First-principles data

With PBEsol+SOC, we obtain for a manganese atom occupying a titanium lattice site (MnTi) (12-fold site) in tetragonal Ti5Te4 (titanium telluride) [No. 87] (Mn doping level: 6.67%) a DOS within ~0.4 eV of E_F of 0.830 states/eV per atom, a net μ_spin per cell of 2.006 μ_B, a largest local magnetic moment (spin contribution) of 2.601 μ_B and a highest atom-resolved orbital moment m_L in absolute value of 0.020 μ_B. With HSE03, we obtain for monoclinic Sr-Li-Mg-In compound Sr6LiMgIn4 [No. 12] a DOS within ~0.4 eV of E_F of 0.638 states/eV per atom and a ΔE_mix vs. Cmmm Sr3MgIn2 and Cmmm Sr3LiIn2 of -0.773 meV/atom. With PBEsol, we obtain for monoclinic ZrMo2B4 (zirconium molybdenum boride) [No. 12] a DOS within ~0.4 eV of E_F of 0.362 states/eV per atom. With PBEsol, we obtain for a neutral antimony interstitial (Sb_i) in tetragonal Ca8Sb5P [No. 82] (28-atom supercell) a DOS within ~0.4 eV of E_F of 0.387 states/eV per atom. With optB88-vdW, we obtain for a neutral scandium interstitial (Sc_i) in monoclinic Sc6As5Se [No. 12] (36-atom supercell) a DOS within ~0.4 eV of E_F of 0.396 states/eV per atom. With optB86b-vdW, we obtain for Mo substituting for Pt in fluorite-type PtAl2 [Fm-3m] (1 in 16) a DOS within ~0.4 eV of E_F of 0.403 states/eV per atom. With mBEEF, we obtain for a neutral scandium interstitial (Sc_i) in cubic Sc3ZrO (scandium zirconium oxide) [No. 221] (35-atom supercell) a DOS within ~0.4 eV of E_F of 1.068 states/eV per atom. With HSE06+D3(BJ), we obtain for a magnesium atom occupying an antimony lattice site (MgSb) in rhombohedral BiSbAs2 [No. 160] (site fraction 1/7) a DOS within ~0.4 eV of E_F of 0.134 states/eV per atom. With PBEsol, we obtain for a neutral nitrogen interstitial (N_i) in tetragonal Mg-Ti-Sn compound Mg2TiSn [No. 123] (32-atom supercell) a DOS within ~0.4 eV of E_F of 0.709 states/eV per atom. With HSE06, we obtain for orthorhombic Ir-Ni-Cu-Al compound Ir2NiCu2Al3 [No. 35] a DOS within ~0.4 eV of E_F of 0.345 states/eV per atom. Calculations on a zinc atom occupying a gallium lattice site (ZnGa) (6-fold site) in tetragonal La-Ni-Ga compound LaNiGa3 [No. 107] (site fraction 1/15) with r²SCAN yield a DOS within ~0.4 eV of E_F of 0.493 states/eV per atom. With HSE12s, we obtain for orthorhombic Ti-Co-Ni-Al compound Ti2Co3NiAl10 [No. 38] a DOS within ~0.4 eV of E_F of 0.273 states/eV per atom and a ΔE_mix vs. I4/mmm TiNi2Al5 and I4/mmm TiCo2Al5 of 12.79 meV/atom. With PBEsol, we obtain for Cd substituting for Fe in B2 CoFe [Pm-3m] (1 in 16) a DOS within ~0.4 eV of E_F of 0.782 states/eV per atom, a spin polarization near the Fermi level of -58.89 %, a net μ_spin per cell of 68.39 μ_B and a largest local magnetic moment (spin contribution) of 2.768 μ_B. With mBEEF, we obtain for orthorhombic Nb4SiC2 [No. 63] a DOS within ~0.4 eV of E_F of 0.393 states/eV per atom. Calculations on a zirconium atom occupying an yttrium lattice site (ZrY) in tetragonal YRh2GaSi (yttrium rhodium gallium silicide) [No. 129] (site fraction 1/8) with HSE06 yield a DOS within ~0.4 eV of E_F of 0.339 states/eV per atom. Calculations on monoclinic Zr4TiO5 (zirconium titanium oxide) [No. 12] with vdW-DF (remark: doubtful: the average over energy may be far from the value at the Fermi level itself, and can even change the other way) yield a DOS within ~0.4 eV of E_F of 0.348 states/eV per atom.